Within r2SCAN+rVV10, a Si atom (bonded to N and 3 C; one of 2 alike) of intact adsorbed SiMe3(NHSiMe3) on clean m-HfO2(-111) (adsorbate coverage of 0.76 per nm²) (remark: at best metastable, as a reacted form is lower) is found to have a silicon–nitrogen bond length of 1.79 Å, a silicon–carbon bond length of 1.87 Å and a z − z(top heavy atom of the adsorbate-free surface) of 2.3 Å.